First-principles data

Crystal; System; Functional; Remark; Result
amorphous SiO2 with 4.1 OH per nm²; "(cyclopentadienyl)tris(dimethylamido)hafnium adsorbed on a full inhibitor layer of 1,2,4-triazole (bound by triazole + OH* → C2H2N3* + H2O; 3.4 per nm²), less one molecule per cell,, 1.45 nm² cell"; transition-state theory on optB88-vdW//r2SCAN+rVV10; "not checked against measurements; one patch of a glass that a learned potential made; the slab has a lower form; with estimated vibrations"; "k_B T² d ln k_des/dT for molecular desorption at 250 °C 1.07 eV; log10(k_des/s⁻¹) for molecular desorption at 150 °C 6.3; log10(k_des/s⁻¹) for molecular desorption at 250 °C 8.8; log10(k_des/s⁻¹) for molecular desorption at 350 °C 10.4"
NH2/NH-terminated amorphous Si3N4 (4.3 NH2/nm², 4.3 NH/nm²); "HfCl4 adsorbed on a full inhibitor layer of acetylacetone (enol) (bound by Hacac + NH2* → C5H7O2* + NH3; 3.4 per nm²), surface cell area 1.16 nm²"; transition-state theory on HSE06-D3(BJ)//r2SCAN+rVV10; "not checked against measurements; one patch of a glass that a learned potential made; the slab has a lower form; with estimated vibrations"; "k_B T² d ln k_des/dT for molecular desorption at 250 °C 1.49 eV; log10(k_des/s⁻¹) for molecular desorption at 150 °C 1.1; log10(k_des/s⁻¹) for molecular desorption at 250 °C 4.5; log10(k_des/s⁻¹) for molecular desorption at 350 °C 6.8"
bare W(110) surface; MoCl5 adsorbed, surface cell area 1.13 nm²; transition-state theory on optB88-vdW//r2SCAN+rVV10; "not checked against measurements; a lower, reacted state exists"; "k_B T² d ln k_des/dT for molecular desorption at 250 °C 5.94 eV; log10(k_des/s⁻¹) for molecular desorption at 150 °C -52.5; log10(k_des/s⁻¹) for molecular desorption at 250 °C -39.0; log10(k_des/s⁻¹) for molecular desorption at 350 °C -29.8; log10(k_des/s⁻¹) for molecular desorption at 450 °C -23.2"
bare Ru(0001); "TiCl4 adsorbed on a full inhibitor layer of butanethiol (bound by BuSH → C4H9S* + ½ H2; 5.7 per nm²), 1.57 nm² cell"; transition-state theory on r2SCAN+rVV10; "not checked against measurements; with estimated vibrations"; "k_B T² d ln k_des/dT for molecular desorption at 250 °C 0.54 eV; log10(ν_des / s⁻¹) for desorption of the intact molecule at 250 °C 16.2; log10(k_des/s⁻¹) for molecular desorption at 150 °C 9.7; log10(k_des/s⁻¹) for molecular desorption at 250 °C 11.0; log10(k_des/s⁻¹) for molecular desorption at 350 °C 11.8"
clean amorphous HfO2; "MoCl5 adsorbed on a full inhibitor layer of aniline (bound by aniline → C6H6N* + H*; 1.7 per nm²), less one molecule per cell,, surface cell area 1.19 nm²"; transition-state theory on HSE06-D3(BJ)//r2SCAN+rVV10; "not checked against measurements; one patch of a glass that a learned potential made; the reference layer relaxed to a lower form; with estimated vibrations"; "k_B T² d ln k_des/dT for molecular desorption at 400 °C 3.57 eV; log10(k_des/s⁻¹) for molecular desorption at 250 °C -17.6; log10(k_des/s⁻¹) for molecular desorption at 400 °C -9.9; log10(k_des/s⁻¹) for molecular desorption at 550 °C -5.1"
bare Mo(110) surface; bis(ethylcyclopentadienyl)ruthenium adsorbed, surface cell area 1.12 nm²; transition-state theory on r2SCAN+rVV10; the adsorbed molecule has a nearly broken bond; "k_B T² d ln k_des/dT for molecular desorption at 250 °C 3.59 eV; log10(ν_des / s⁻¹) for desorption of the intact molecule at 250 °C 18.8; log10(k_des/s⁻¹) for molecular desorption at 150 °C -24.0; log10(k_des/s⁻¹) for molecular desorption at 250 °C -15.8; log10(k_des/s⁻¹) for molecular desorption at 350 °C -10.3; log10(k_des/s⁻¹) for molecular desorption at 450 °C -6.3"